Simulation summary

At the r2SCAN+rVV10 level, the reaction Si-Si + H2S → Si-SH + H-Si of one molecule with one Si-Si bond in hydrogenated a-Si containing 10 atomic percent hydrogen (represented by H12Si108) (at one 2.35 Å bond picked for a low transition state, with the attacked Si bonded to 4 Si, and the leaving Si to 4 Si at angles of 99°, 104° and 119° to the bond, at the transition state) (remark: a learned potential made the glass; the highest of 2 saddles) shows a net atomic charge on the attacked Si (Bader) of 0.31 e, an atoms-in-molecules (AIM) net charge of the leaving silicon of 0.02 e, an atoms-in-molecules (AIM) net charge of the molecule's sulfur of -0.48 e and a Bader charge q(H) of the transferred atom of -0.20 e.